Computed values

* α-gallium nitride, nearest-neighbor Ca_Ga–Sn_Ga pair, charge +1, spin 1/2, about C1 symmetry, nucleus: Ca with 5 N at 2.19 to 2.96 Å, part of the defect, 2.24 Å from the atom with the most spin: r2SCAN on HSE06 geometries quadrupole coupling eQVzz/h of ⁴³Ca -2.21 MHz, net spin on the atom (in its Voronoi cell) 0.038 electrons